Simulation summary

[r2SCAN] MgZnO2 in Pmc21, In on Mg's site, an ordered alloy: d_min(In–O), q = +1 = 2.05 angstrom, magnitude of the In displacement from its lattice site for defect charge +1 = 0.03 angstrom
[DD-RSH-CAM] cubic La2O3 in Ia-3, In on La's site, on the 8a site with 6 O neighbours at a mean 2.45 Å: d_min(In–O), q = +2 = 2.11 angstrom, magnitude of the In displacement from its lattice site for defect charge +2 = 0.38 angstrom, d_min(In–O), q = 0 = 2.28 angstrom, magnitude of the In displacement from its lattice site for defect charge 0 = 0.00 angstrom, d_min(In–O), q = -2 = 2.75 angstrom, magnitude of the In displacement from its lattice site for defect charge -2 = 0.04 angstrom